First-principles data

When AuSnTe (Pca21, no. 29) is calculated with r²SCAN+rVV10, the reflectivity at 450 nm is 57 %, the reflectivity at 550 nm is 56 %, the reflectivity at 633 nm is 57 % and the reflectivity at 650 nm is 57 %.